RPBE//rev-vdW-DF2 gives SiBrN(CH₃)₂* → N(CH₃)₂* + SiBr* on Si-terminated Mo₃Si(110) an activation energy from the adsorbed reactant of 0.67 eV.
HSE06 + Boltzmann transport with a constant mean free path gives Os₂Al₃ (#139) (cell and coordinates from the r²SCAN meta-GGA) (remark: the same calculation in r2SCAN missed its lab check; so anisotropic that a polycrystal's value can lie far from the mean) an ordinary Hall coefficient R_0 at 295 K in a weak field parallel to a (negative for electron-like carriers) of 2.27 ×10⁻¹⁰ m³/C, a normal Hall coefficient at 295 K in a weak magnetic field parallel to c (negative for n-type conduction) of 4.13 ×10⁻¹⁰ m³/C and an ordinary Hall coefficient R_0 in the weak-field limit at 295 K, averaged over directions (negative for electron-like carriers) of 2.89 ×10⁻¹⁰ m³/C.
HSE06 on r2SCAN+rVV10 geometries gives a substrate-free HfO₂ film 5 cation layers thick, cut parallel to the (100) plane of the tetragonal P42/nmc crystal (orientation given in the axes of a 3.6 × 3.6 × 5.2 Å cell, both faces clean) (remark: this method missed its lab check; the k-mesh can miss a band edge) a bulk-referenced ionization potential (average of the two surfaces) of 6.84 eV.
LAK on r2SCAN geometries gives an In atom (neighbours O at 2.07, 2.10, 2.19, 2.20 and 2.28 Å; nearest metal Ga at 2.96 Å; 4.21 Å from the defect) at an O vacancy (charge +1; the missing O was bonded to 2 Ga and 1 Zn; nearest metals Ga at 1.9 Å, Zn at 1.9 Å, Ga at 1.9 Å, Ga at 3.1 Å and Ga at 3.3 Å) in amorphous In-Ga-Zn oxide (In:Ga:Zn = 1:2:1) (remark: not checked against measurements; a learned potential made the glass; the structure isn't a minimum in HSE06; the isotropic part lacks core polarization; this form is never the stable one in HSE06) a ¹¹⁵In hyperfine tensor average (A_xx + A_yy + A_zz)/3 of 15.6 MHz, a ¹¹⁵In hyperfine interaction along the principal axis of weakest coupling of 15.2 MHz, a principal ¹¹⁵In hyperfine coupling constant of intermediate magnitude of 15.5 MHz and a ¹¹⁵In HFCC (largest-magnitude principal component) of 16.2 MHz.
HSE06 on r2SCAN+rVV10 geometries gives wurtzite Al₀.₆₇Sc₀.₃₃N alloyed with Gd at 16.7% of the cation sites (zero external stress, single Al₂₄Sc₁₆Gd₈N₄₈ SQS cell, lowest-lying free (unconstrained) switching path found, 48-f.u. cell) (remark: 4f levels left out) a theoretical VBM–CBM gap (at the transition state) of 3.09 eV.
PBE0-D3(BJ)//ωB97X-D3(BJ) predicts that the gas-phase dissociative ionization e⁻ + α-terpinene → C7H9 (SMILES CC1=CC=[C]CC1) + iPr⁺ + 2 e⁻ (parent molecule: 1-isopropyl-4-methyl-1,3-cyclohexadiene) has a thermochemical reaction threshold ΔE(0 K) of 11.45 eV.
optB86b-vdW on r2SCAN geometries gives Mn solute in WC (#187) (chemical potentials bounded by the elemental phases or spontaneous vacancy formation, competing compounds not considered) (remark: not checked against measurements) a Q_int (equilibrium, W-rich, from the most stable site) of 8.23 eV and a Q_int (equilibrium, C-rich, from the most stable site) of 8.72 eV.
transition-state theory on optB88-vdW//r2SCAN+rVV10 gives the reaction O-H* + Ru(EtCp)(dmpd) → O-Ru(EtCp)* + Hdmpd (Ru(EtCp)(dmpd) = (2,4-dimethylpentadienyl)(ethylcyclopentadienyl)ruthenium) at a full inhibitor layer of bis(dimethylamino)dimethylsilane (bound by SiMe2(NMe2)2 + H* → SiC4H12N* + C2H7N; 2.1 per nm²) on amorphous SiO2 with 4.1 OH per nm² (1.45 nm² cell, gas at 10 Pa) (remark: not checked against measurements; one patch of a glass that a learned potential made; the slab has a lower form; with estimated vibrations) an Arrhenius parameter E_a for the rate constant from the adsorbed state at 250 °C of 1.22 eV, a log10 k_fwd (k_fwd in s⁻¹, adsorbed reactant) at 250 °C of 1.7, a log10 of the reverse rate constant in s⁻¹ at 250 °C of 11.1, an E_a,des of the gaseous product at 250 °C (Arrhenius) of 1.47 eV, a log10 of the desorption rate constant of the gaseous product in s⁻¹ at 250 °C of 5.5 and a log10 of the reactive sticking coefficient at 250 °C of -13.3.
DFT (LDA) gives NaCl-type MgO with 2 Ba substituted for Mg per 16 formula units (one quasi-random cell, stress-free, space group Fmm2, pseudocubic axes a ≤ b ≤ c) (remark: the same calculation in PBEsol on the r2SCAN+rVV10 structure missed its lab check; the rock-salt cell is partly reconstructed) an optical dielectric constant ε_opt (E ∥ a) of 3.49, a b-axis optical permittivity of 3.57 and an optical permittivity ε_∞ along c of 3.57.
BEEF-vdW + harmonic transition-state theory on rescaled rev-vdW-DF2 geometries and vibrations gives outward migration of oxygen at Nb(110) (1.6 × 10¹⁴ O atoms/cm², migration from the most favorable site 2.15–4.3 Å deep to the most favorable one no deeper than 2.15 Å) a log₁₀(k/s⁻¹) at 200 °C of -2.3, a log₁₀(k/s⁻¹) at 300 °C of 0.4 and a log₁₀(k/s⁻¹) at 400 °C of 2.2.
DD-PBE0 on HSE06 geometries predicts that Sn on Si's site next to a vacancy of Si in diamond cubic Si (Fd-3m) (charge +1, spin 1/2, about C2h symmetry, nucleus: Sn with 6 Si at 2.87 to 2.89 Å, part of the defect, 2.87 Å from the atom with the most spin) (remark: sensitive to the k-mesh) has an atomic spin population (Voronoi partitioning) of 0.000 electrons.
hybrid DFT (HSE06) predicts that the Fᵢ–N_O center in InGaZnO₄ (#10) (ordered cations, ground-state configuration in each charge state) (remark: the pair may not be bound; the supercell may bias an open shell's anisotropy; its two charges lie on unlike sites or axes; not checked against measurements) has a (-1/-2) charge transition level above the VBM at -1.5% hydrostatic volume change of 2.530 eV, a (-1/-2) charge transition level above the VBM at +1.5% hydrostatic volume change of 2.542 eV, a (-1/-2) charge transition level above the VBM at -2% biaxial strain in the (001) plane of 2.626 eV, a (-1/-2) charge transition level above the VBM at +2% biaxial strain in the (001) plane of 2.418 eV, an ε(-1/-2) − E_VBM under [100] uniaxial stress at -1% strain of 2.551 eV and an ε(-1/-2) − E_VBM under [100] uniaxial stress at +1% strain of 2.520 eV.
ωB97M-V//ωB97X-D3(BJ) predicts that the gas-phase dissociation Cu(O2CH)⁻ (rearranged) → Cu + O2CH⁻ (remark: not checked against measurements) has a 0 K dissociation energy of 1.33 eV.
transition-state theory on r2SCAN+rVV10 (no better than guessing on published processes) predicts that the initial uptake of MoCl5 after the inhibitor acetic acid (100 Pa; a full layer wherever it stays) on clean Ru(0001) vs. amorphous SiO₂ with 4.1 OH/nm² (P_prec = 10 Pa) (remark: this method missed its lab check on sticking probabilities; first steps on ideal surfaces, not a film's selectivity; one patch of a glass that a learned potential made; the limits are for a further step that takes 1 s or no time; the slab has a lower form; this approach missed its lab check on selectivity; uptake on Ru(0001) is rough) has a lower limit of log10 of the uptake-rate ratio Ru(0001)/SiO₂ at 250 °C of -3.9 and a maximum log10 ratio of uptake rates, Ru(0001) over SiO₂, at 250 °C (upper bound) of 17.7.
r2SCAN+rVV10 gives wurtzite AlN co-doped with Hf on 8.33% of cation sites and C on 8.33% of anion sites (zero stress, one Al₄₄Hf₄C₄N₄₄ special quasirandom structure (SQS)) a density ρ of 4.116 g/cc, an effective polar phonon frequency perpendicular to c of 657 cm^-1 and an effective IR-active phonon frequency for E ∥ c of 494 cm^-1.
ωB97M-V//ωB97X-D3(BJ) predicts that the Cl⁻ + Rh(CO)₂⁺ ion-pair channel of gas-phase RhCl(CO)₂ under electron impact (remark: not checked against measurements; a ground state's spin is unsure) has a thermochemical reaction threshold ΔE(0 K) of 7.75 eV.